DFT results

We ran rSCAN on Mo₂GaC MAX phase and found that its DOS within ~0.2 eV of E_F is 0.548 states/eV per atom.
We ran r2SCAN on HfFe₄Pd [#216] (shear strain of +4.5% between the [110] and [001] directions) and found that its DOS within ~0.2 eV of E_F is 0.715 states/eV per atom, its spin polarisation in the vicinity of the Fermi level is -65.11 %, its largest local spin magnetic moment μ_spin is 2.676 μ_B, its strain energy is 7.903 meV atom⁻¹ and its σ_shear is 4.176 GPa.
When ordered In₀.₇₅Ga₀.₂₅ [#139] is calculated with BEEF-vdW, the DOS within ~0.2 eV of E_F is 0.513 states/eV per atom.
We ran HSEsol on Ru₅Al₃ [#187] and found that its DOS within ~0.2 eV of E_F is 0.461 states/eV per atom.
When Cd3Zn2Sn [P4/mmm] is calculated with LDA (remark: doubtful), the DOS within ~0.2 eV of E_F is 0.382 states/eV per atom.
We ran rVV10 on IrSnSe₄ [#12] ((100) in-plane biaxial strain of -1.6%) and found that its DOS within ~0.2 eV of E_F is 0.685 states/eV per atom, its strain energy is 5.378 meV atom⁻¹ and its average in-plane normal stress (+ tensile, − compressive) is -2.211 GPa.
When YZrCu₂ [#225] is calculated with PBEsol, the DOS within ~0.2 eV of E_F is 1.207 states/eV per atom, the mean Fermi speed is 2.708 10⁵ m/s, the spin polarisation in the vicinity of the Fermi level is 19.00 %, the Voigt–Reuss–Hill shear modulus is 29.22 GPa, the VRH Young's modulus is 79.83 GPa and the single-crystal elastic constant C11 is 128.2 GPa.
We ran PBEsol on Y₃AlN₄ [#166] (cell parameters taken from Sc₃AlN₄) and found that its DOS within ~0.2 eV of E_F is 0.027 states/eV per atom.